First-principles data

| crystal | functional | remark | result |
|---|---|---|---|
| a single Al adatom on Ru(0001) under 1.5% of biaxial tension | transition-state theory on r²SCAN+rVV10 | not checked against measurements | hopping rate per path in the easiest direction at 25 °C 6.3e+08 s⁻¹; hopping rate per path in the easiest direction at 100 °C 3.7e+09 s⁻¹; hopping rate per path in the easiest direction at 250 °C 2.7e+10 s⁻¹; hopping rate per path in the easiest direction at 400 °C 8.3e+10 s⁻¹ |
| single B adatom on the adsorbate-free W-terminated WC(0001) face | transition-state theory on rev-vdW-DF2 with r²SCAN+rVV10's prefactor | the same calculation in r2SCAN+rVV10 missed its lab check on barriers | hopping rate per path in the easiest direction at 25 °C 2.4e+09 s⁻¹; hopping rate per path in the easiest direction at 100 °C 1.2e+10 s⁻¹; hopping rate per path in the easiest direction at 250 °C 7.2e+10 s⁻¹; hopping rate per path in the easiest direction at 400 °C 2e+11 s⁻¹ |
| lone Ge adatom on an octahedrally coordinated (1T) HfS2 monolayer | transition-state theory on r²SCAN+rVV10 | this method missed its lab check on barriers; may depend on the cell and k-mesh | hopping rate per path in the easiest direction at 25 °C 35000 s⁻¹; hopping rate per path in the easiest direction at 100 °C 1.5e+06 s⁻¹; hopping rate per path in the easiest direction at 250 °C 1e+08 s⁻¹; hopping rate per path in the easiest direction at 400 °C 1.1e+09 s⁻¹ |
| isolated Ru adatom on Cu(111) with 25% Sb in the top layer | transition-state theory on PBEsol with r²SCAN+rVV10's prefactor | not checked against measurements; the adatom is metastable, as it's lower once it enters or rearranges the surface; the added element's arrangement is assumed | hopping rate per path in the easiest direction at 25 °C 480000 s⁻¹; hopping rate per path in the easiest direction at 100 °C 1.1e+07 s⁻¹; hopping rate per path in the easiest direction at 250 °C 3.7e+08 s⁻¹; hopping rate per path in the easiest direction at 400 °C 2.6e+09 s⁻¹ |
| individual Ni adatom on Au(111) at +1.5% (tensile) in-plane biaxial strain | transition-state theory on r²SCAN+rVV10 | not checked against measurements; only a scale, as the barrier is under 3 kT | hopping rate per path in the easiest direction at 250 °C 4.3e+11 s⁻¹; hopping rate per path in the easiest direction at 400 °C 6.9e+11 s⁻¹ |
| lone B adatom on an octahedrally coordinated (1T) SnS2 monolayer | transition-state theory on r²SCAN+rVV10 | this method missed its lab check on barriers; may depend on the cell and k-mesh | hopping rate per path in the easiest direction at 25 °C 4.4e-24 s⁻¹; hopping rate per path in the easiest direction at 100 °C 1e-16 s⁻¹; hopping rate per path in the easiest direction at 250 °C 2.5e-08 s⁻¹; hopping rate per path in the easiest direction at 400 °C 0.0012 s⁻¹ |
| single Zn atom adsorbed on Os(0001) | transition-state theory on RPBE with r²SCAN+rVV10's prefactor | the same calculation in r2SCAN+rVV10 missed its lab check on barriers | hopping rate per path in the easiest direction at 25 °C 4.1e+10 s⁻¹; hopping rate per path in the easiest direction at 100 °C 9e+10 s⁻¹ |
| individual Au adatom on Ta(110) at +1.5% (tensile) in-plane biaxial strain | transition-state theory on r²SCAN+rVV10 | not checked against measurements | hopping rate per path in the easiest direction at 25 °C 72000 s⁻¹; hopping rate per path in the easiest direction at 100 °C 1.8e+06 s⁻¹; hopping rate per path in the easiest direction at 250 °C 7.3e+07 s⁻¹; hopping rate per path in the easiest direction at 400 °C 5.7e+08 s⁻¹ |